First-principles data

Compound	Symmetry	Theory	Result
hexagonal RbBa₂PCl₂	P6₃/mmc	HSE	computed direct band gap 2.10 eV; computed Eg (with SOC) 2.09 eV
orthorhombic Ga₃O₄F	Pnnm	r²SCAN	enthalpy of formation -2.18 eV per atom
orthorhombic KSc₃O₅	Pnma	r²SCAN+rVV10	bulk modulus B0 95 GPa
rhombohedral KGd₂H₂S₂	R3̄m	r²SCAN	bulk modulus B0 54 GPa
Pd3PtSb4	C2/m	OFR2	enthalpy of formation -0.43 eV per atom
Th2TiC2Se2	I4/mmm	r²SCAN	G 68 GPa; Young's modulus 170 GPa
tetragonal BiRhO₃	I4/m	r²SCAN	V/N 14.4 A^3/atom
GaSn3I3Br2Cl4	P-3	HSE06+D3	magnetization M 0.00 μB per atom